Task: estimate the r²SCAN result for hexagonal TaNi3(10-10) surface in P63/mmc (8.8 Å film).
Answer: density of states within about 0.2 eV of the Fermi level 0.456 states/eV per atom

Task: estimate the OFR2 result for C replacing N (site 5 of 6) in trigonal HfZr4NbN6 in P3m1 (1 in 18).
Answer: density of states within about 0.4 eV of the Fermi level 0.331 states/eV per atom

Task: estimate the r2SCAN+rVV10 result for orthorhombic FeNi5B6 in Amm2.
Answer: density of states within about 0.4 eV of the Fermi level 0.304 states/eV per atom, spin polarisation near the Fermi level -4.85 % and largest spin moment on one atom 1.587 μB

Task: estimate the r²SCAN result for neutral Ru on the Na site in monoclinic NaSr2RuO6 in P21/c (40-atom cell).
Answer: mean outward shift of the defect site's first shell of neighbours -0.279 Å and largest shift of a host atom 0.319 Å

Q: What does LDA give for monoclinic ordered Cd0.75Zn0.25Te in Cm?
A: The hole mass (harmonic mean over directions) is 0.175 m_e.

Task: estimate the HISS result for C40 titanium disilicide.
Answer: density of states within about 0.4 eV of the Fermi level 0.296 states/eV per atom

Q: What does r²SCAN give for a thin (110)-oriented layer of Sr2Ni3 (about 9 Å thick)?
A: The work function is 2.76 eV.

Task: estimate the WC result for the (010) surface of TiMo in Pmmn (14.1 Å film).
Answer: density of states within about 0.2 eV of the Fermi level 1.173 states/eV per atom

Task: estimate the HSE06 result for P replacing Se (site 2 of 3) in monoclinic Ba2GeSe4 in P21/m (1 in 16) (remark: doubtful: it includes the strain energy of another functional's geometry).
Answer: substitution energy 2.37 eV

Task: estimate the PBEsol result for the (010) surface of Mo2P3As in Cm (6.3 Å film).
Answer: computed band gap 0.00 eV

Q: What does r²SCAN give for the (010) surface of Sc4NS in C2/m (10.0 Å film)?
A: The surface energy is 1.56 J/m2.

Q: What does B3LYP give for Pt replacing Au (site 1 of 3) in triclinic ScAu3O6 in P-1 (1 in 9)?
A: The computed gap between filled and empty levels is 1.771 eV, the net spin moment of the cell is 1 μB and the largest spin moment on one atom is 0.449 μB.

Q: What does PET-MAD-S 1.6 (machine-learned potential) give for cubic Se (selenium) in Pm-3m?
A: The shear modulus (Hill average) is 17.72 GPa, the Young's modulus (Hill average) is 49.19 GPa, the elastic constant C11 is 123.0 GPa, the elastic constant C12 is 48.38 GPa, the elastic constant C44 is 10.20 GPa and the Poisson's ratio (Hill average) is 0.388.
In experiments on Se (amorphous), the shear modulus is 3.76 GPa (ultrasonic sound velocity), the Young's modulus is 10 GPa and the Poisson's ratio is 0.323.

Task: estimate the r²SCAN result for Li replacing Zn (8-fold site) in orthorhombic Ca2Ag4Zn3Al in C222 (1 in 9).
Answer: lattice constant a 5.912 Å, lattice constant b 5.947 Å, lattice constant c 11.54 Å, mean distance from the doped site to its 8 nearest neighbours 2.829 Å and change in volume per atom 0.322 %

Q: What does LDA give for rhombohedral MgSc2Hf(10-10) surface in R-3m (9.2 Å film) (remark: doubtful: it includes the strain energy of another functional's geometry)?
A: The surface energy is 1.53 J/m2.

Q: What does r2SCAN+D3(BJ) give for monoclinic SnPt4S10 in C2/m?
A: The lattice constant a is 21.38 Å, the lattice constant b is 3.569 Å and the lattice constant c is 8.219 Å.

Q: What does PBEsol give for triclinic La6CoRhC8 in P-1?
A: The density is 6.738 g/cm³, the mean distance to the nearest neighbour is 1.891 Å, the lattice constant a is 5.718 Å, the lattice constant b is 5.747 Å, the lattice constant c is 8.587 Å and the mean distance from Co to its 2 nearest neighbours is 1.807 Å.

Task: estimate the PBEsol+DMFT result for rhombohedral MoCu5 in R32.
Answer: largest lasting moment of a d shell in the paramagnet 1.052 μB, largest instantaneous moment of a d shell 2.088 μB and mass enhancement of the quasiparticles 1.631

Task: estimate the PBEsol result for a neutral missing Te atom (site 2 of 2) in a sheet of SiTe2 (silicon ditelluride) (24-atom cell) (remark: doubtful: it relaxed to a cell whose proportions differ from the given one's by over 8%).
Answer: ionization energy 4.96 eV

Q: What does optB86b-vdW give for Hg substituting for B in Ga2BP3 in Cm (1 in 6)?
A: The computed widest gap near the Fermi level is 0.993 eV and the computed gap between filled and empty levels is 0.000 eV.

Task: estimate the vdW-DF-cx result for Rh replacing Zr (8-fold site) in tetragonal Zr3GeO8 in I-42m (1 in 6).
Answer: computed widest gap near the Fermi level 1.457 eV and computed gap between filled and empty levels 0.000 eV

Q: What does PBEsol+DMFT give for monoclinic Ni4ZnO5 in C2/m (remark: not the ground state)?
A: The computed band gap is 3.98 eV.

Q: What does r²SCAN give for Ca replacing K in tetragonal Rb2KNbO4 in I-42m (1 in 4) (remark: doubtful)?
A: The mean distance from the doped site to its 4 nearest neighbours is 2.422 Å.

Task: estimate the OFR2 result for tetragonal Ru2CoNi2Al5 in P4mm (remark: doubtful: it includes the strain energy of another functional's geometry).
Answer: energy of formation -0.66 eV/atom

Q: What does LDA give for a neutral missing Se atom in tetragonal CuGaSnSe4 in I-4 (35-atom cell, from the pure elements) (remark: doubtful: it includes the strain energy of another functional's geometry)?
A: The defect formation energy is 1.86 eV.

Q: What does MS0 give for tetragonal BaMgGaSn2(100) surface in I-4m2 (7.0 Å film)?
A: The computed band gap is 0.00 eV.

Q: What does PBEsol give for orthorhombic YNiAl2(100) surface in Cmmm (4.2 Å film)?
A: The surface energy is 1.58 J/m2.

Q: What does r²SCAN give for monoclinic Pd5Au(100) surface in C2/m (4.5 Å film)?
A: The surface energy is 1.44 J/m2.

Task: estimate the PBEsol result for tetragonal HfPd2Au(110) surface in P4/mmm (12.1 Å film).
Answer: density of states within about 0.2 eV of the Fermi level 0.405 states/eV per atom

Task: estimate the PET-OMAD-S (machine-learned potential) result for monoclinic PbGe4S2Te3 in Cm.
Answer: volume 24.8 Å³/atom

Q: What does r2SCAN+SOC give for an isolated sheet of monoclinic TaMo3S4Se4 in Pm (1 layer)?
A: The density of states within about 0.2 eV of the Fermi level is 0.258 states/eV per atom.

Task: estimate the rVV10 result for orthorhombic SnW2MoS8 in Pmm2.
Answer: density of states within about 0.4 eV of the Fermi level 0.213 states/eV per atom